Computed values

Within HSE06 on r2SCAN geometries, a Ga atom (bonded to 4 O at 1.81 to 1.99 Å) in low-density non-crystalline InGaZnO₄ (mass density 5.24 g/cm³) (melt-quench model no. 6, without defects) (remark: such values missed their lab check; a learned potential made the glass) is found to have a nuclear quadrupole coupling constant C_Q of ⁷¹Ga of 25.9 MHz.

a single gas-phase pair of neutral He and Mo atoms (lowest-lying state found, measured from the free-atom dissociation limit) was studied in scalar-relativistic r2SCAN (remark: not checked against measurements), where its V(r = 0.07 Å) equals 9956.7 eV, its V(r = 0.1 Å) equals 5813.5 eV, its V(r = 0.125 Å) equals 4023.9 eV, its V(r = 0.15 Å) equals 2915.6 eV, its V(r = 0.2 Å) equals 1699.6 eV and its V(r = 0.25 Å) equals 1102.4 eV.

Within RPBE + dilute-defect thermodynamics with r2SCAN vibrations, a Si-on-Ca antisite defect in calcium monosilicide in Cmcm (remark: not checked against measurements) is found to have a log₁₀ of the thermal-equilibrium defect concentration per lattice site at 400 °C at exact stoichiometry of -13.1, a log₁₀ of the thermal-equilibrium defect concentration per lattice site at 400 °C for an 0.2 at.% Ca excess of -25.6 and a log₁₀ of the thermal-equilibrium defect concentration per lattice site at 400 °C for an 0.2 at.% Si excess of -2.7.

the gas-phase reaction Ca(NMe2)2 → CaH(NMe2) + MeN=CH2 was studied in ωB97M-V//PBE0-D3(BJ) (remark: not checked against measurements), where its heat of reaction at 298 K (ΔH, negative if exothermic) equals 154.0 kJ mol⁻¹, its Gibbs free energy change of the reaction at 298 K and 1 bar equals 103 kJ mol⁻¹, its Gibbs free energy change of the reaction at 500 K and 1 bar equals 65 kJ mol⁻¹ and its Gibbs free energy change of the reaction at 700 K and 1 bar equals 28 kJ mol⁻¹.

a single gas-phase pair of neutral Fe and As atoms (lowest electronic state found, positive when As carries the partial positive charge) was studied in scalar-relativistic r2SCAN, where its permanent dipole moment (PDM) at R = 0.25 Å equals -1.74 D, its permanent dipole moment (PDM) at R = 0.3 Å equals -0.55 D, its permanent dipole moment (PDM) at R = 0.35 Å equals 0.54 D, its permanent dipole moment (PDM) at R = 0.4 Å equals 1.06 D, its permanent dipole moment (PDM) at R = 0.45 Å equals 1.31 D and its permanent dipole moment (PDM) at R = 0.5 Å equals 1.44 D.

An N atom (bonded to 2 C and Nb; one of 3 alike) of gaseous (tert-butylimido)tris(diethylamido)niobium (Nb(NtBu)(NEt2)3) (in the isolated-molecule limit) was studied in r2SCAN ΔSCF on r2SCAN+rVV10 geometries (remark: its lab check passed, but lacked some of these elements), where its N 1s photoelectron peak position on a vacuum-referenced binding-energy scale calibrated with one experimental line equals 402.59 eV, its N 1s core-level shift with respect to N bound to 3 H atoms in gaseous NH₃ equals -2.93 eV, its initial-state N 1s chemical shift referenced to N bonded to 3 H atoms in the free NH₃ molecule equals -0.28 eV and its final-state component ΔE_final of the N 1s shift from N bonded to 3 H in NH₃ gas equals -2.65 eV.

The reaction OH* + APTES → C9H22NO3Si* + H2O (APTES = (3-aminopropyl)triethoxysilane) on a-Al₂O₃ (7.2 OH/nm²) (1.11 nm² supercell, gas pressure 10 Pa) was studied in transition-state theory on HSE06-D3(BJ)//r2SCAN+rVV10 (remark: r2SCAN+rVV10 missed its lab check on sticking probabilities; a lower path may exist; crowded by its periodic images; one patch of a glass that a learned potential made; the slab has a lower form; with estimated vibrations), where its log10[k(250 °C)/s⁻¹] for the adsorbed precursor state reacting equals -2.6.

Within r2SCAN+rVV10//rev-vdW-DF2, adsorbed AlHCl on Al-terminated θ-CuAl₂(001) (remark: the same calculation in rev-vdW-DF2 missed its lab check) is found to have a formation energy with respect to solid Al and gas-phase HCl of -1.75 eV.

Within rev-vdW-DF2, *Al(C₂H₅)(CH₃O) → *Al(C₂H₅) + *CH₃O on the Al-terminated (110) facet of Al₃Ta (remark: the saddle has no imaginary mode on a rigid slab) is found to have an Al-O bond length in the transition state (breaking bond) of 3.23 Å and a zero-point energy correction to the forward activation energy of -0.02 eV.

AlMe3 adsorbed on fluorinated MgO(111), with 13.1 bridging F per nm² (coverage 1.09 × 10¹⁴ cm⁻², molecular state) was studied in RPBE-D3//r2SCAN+rVV10 (remark: not checked against measurements; counts from the monomer, though the vapour can be largely dimers), where its adsorption energy (negative if bound) equals -0.52 eV.

the surface reaction CN(a) → C(a) + N(a) on the Ru(101̄5) facet was studied in RPBE//rev-vdW-DF2 (remark: not checked against measurements), where its ΔE_rxn (species adsorbed separately) equals -0.02 eV.

An H atom (neighbours In at 1.76 Å (which has 4 O); nearest O at 2.70 and 2.84 Å; H at 1.82 Å) at an O vacancy holding two H (charge +2; as one H on metal and a hydroxyl; the missing O was bonded to 3 In; nearest metals In at 2.1 Å, In at 2.2 Å, In at 2.9 Å, Zn at 3.5 Å and In at 3.6 Å) in indium zinc oxide (amorphous, 1 In per 5 Zn) was studied in r2SCAN (remark: such values missed their lab check, which had only other elements; a learned potential made the glass), where its ²H quadrupole coupling constant C_Q equals 0.052 MHz and its asymmetry parameter η of the electric field gradient tensor equals 0.24.

Within r2SCAN + harmonic transition-state theory, an O vacancy near the interface of amorphous HfO2 on amorphous In3GaZn2O8 (1.2 Å into the amorphous In3GaZn2O8 from interface 1, total charge +2, reaction: H in the O vacancy + H on a nearby anion → the vacancy + H2) (remark: one path at one site in one model; the H2 is bound to the site; only H's modes are counted; no tunnelling; not checked against measurements) is found to have a hydrogen-to-deuterium isotope effect on the forward reaction rate at 125 °C of 2.0 and a hydrogen-to-deuterium isotope effect on the forward reaction rate at 400 °C of 1.7.

Within LAK, a stack of monoclinic ZrO2(010) between TiN(001) electrodes with 5.5 more O per nm² (interface no. 1) (remark: one small model of the interface; the same calculation in HSE06 failed its lab check) is found to have an electron Schottky barrier height at the metal/oxide interface of 1.42 eV.

Within RPBE//r2SCAN+rVV10, the etch step *MoCl2 + *Cl → MoCl3(g) (the Mo is an adatom, and takes Cl from the terrace) on Mo(110) at a terrace loading of 5.4 Cl/nm² (surface unit cell of 1.12 nm²) (remark: not checked against measurements; a structure isn't fully relaxed) is found to have an E_act of 0.71 eV and a reverse reaction barrier with the products still adsorbed of 0.23 eV.

Within CCSD(T)//ωB97X-D3(BJ), dissociative ionization of gaseous AuCl(C₂H₄) to AuCl⁺ + C₂H₄ + 2e⁻ by electron impact (remark: not checked against measurements) is found to have a thermodynamic threshold energy at 0 K of 12.46 eV.

the reaction between surface-bound Ta(NH₂)F₄ and one hydrogen adatom to give Ta(NH₂)F₃ and HF, both adsorbed, on the N-terminated (101̄1) face of epsilon-phase TaN was studied in harmonic transition-state theory on rev-vdW-DF2 (remark: this method missed its lab check on barriers; a reactant or product has no intact minimum), where its 200 °C forward rate constant per site at unit coverages, log10(k/s⁻¹) equals -12.0, its 300 °C forward rate constant per site at unit coverages, log10(k/s⁻¹) equals -7.5 and its 400 °C forward rate constant per site at unit coverages, log10(k/s⁻¹) equals -4.4.

the gas-phase dissociation SiMe2(nBu)⁺ → SiMe2 + nBu⁺ (rearranged) was studied in ωB97M-V//ωB97X-D3(BJ) (remark: not checked against measurements), where its fragmentation energy at 0 K equals 3.78 eV.

Within RPBE//rev-vdW-DF2, the reaction Al(EtCp)(CH3)* → Al(CH3)* + (EtCp)* on Al/Co-terminated CoAl(110) (remark: this method puts whole depositions too far uphill) is found to have a ΔE_rxn (species adsorbed separately) of -0.37 eV.

Within r2SCAN ΔSCF on r2SCAN+rVV10 geometries, an N atom (in C9H17N2O3Zr; bonded to 2 C and Zr, and to Zr of the surface; one of 2 alike) of the adsorbed product of the step O-Zr(C5H5)(NMe2)2* + O3 → O-Zr(NMe2)2(C5H5O3)* (earlier: ZrCp(NMe2)3 binds at O-H and loses NMe2 as HNMe2) on hydroxylated monoclinic ZrO2(-111), with 4.5 bridging OH per nm² (coverage 0.75 per nm²) (remark: not checked against measurements; the product may have lower forms) is found to have a N 1s CLS w.r.t. N coordinated to 2 C and 1 Zr in the free CpZr(NMe2)3 molecule of -0.35 eV, an initial-state part of the N 1s shift (relative to N bonded to 2 C and Zr in gaseous ZrCp(NMe2)3) of 0.66 eV and a final-state (screening) part of the N 1s shift (relative to N bonded to 2 C and Zr in gaseous ZrCp(NMe2)3) of -1.01 eV.

Within harmonic transition-state theory on optB88-vdW//rev-vdW-DF2, the reaction HCO* → CH* + O* on Ru/Si-terminated CsCl-type RuSi(110) (remark: the same calculation in rev-vdW-DF2 missed its lab check on barriers) is found to have a log₁₀ of the forward rate constant k_f (s⁻¹) at 200 °C of 2.5, a log₁₀ of the forward rate constant k_f (s⁻¹) at 300 °C of 4.2, a log₁₀ of the forward rate constant k_f (s⁻¹) at 400 °C of 5.5 and a log10 of the reverse rate constant in s⁻¹ at 300 °C, per site at unit coverages of 0.8.

the gas-phase reaction InMe2(NMe2) → InMe2 + NMe2 was studied in a collision-limit estimate on PBE0-D3(BJ) (remark: not checked against measurements), where its upper-limit estimate of log10(k_∞ / s⁻¹) at T = 200 °C equals -7.7, its upper-limit estimate of log10(k_∞ / s⁻¹) at T = 300 °C equals -2.9 and its upper-limit estimate of log10(k_∞ / s⁻¹) at T = 400 °C equals 0.5.

the aqueous cleavage of the Ga-O bond of Ga(OH)2(H2O)-OGa(OH)2(H2O) (a cluster model of Ga2O3) by HF2⁻ with NH4⁺ (3 further explicit waters, etchant at 1 mol/L, its parts already together, a path on which the metal first binds the new group) was studied in PBE0-D3(BJ)/SMD//B3LYP-D4 (remark: this method missed its lab check; the change with temperature is unreliable; the metal has fewer neighbors than in many solids, so may react far more easily than its film; the metal may hold too few waters; ωB97M-V's barriers on metals are below measured ones; forms with a further bridge, which can be much lower, were left out), where its log10 of the reaction rate per bond in 1/s from the Eyring equation at 80 °C with the preassociated etchant complex at 1 M equals 8.3.

Si at the Se position in 2H-tungsten diselenide was studied in DD-RSH-CAM (remark: a charge may not be stable), where its (-/2-) double acceptor level above the valence band equals 1.31 eV and its (-/2-) double acceptor level below the conduction band equals 0.20 eV.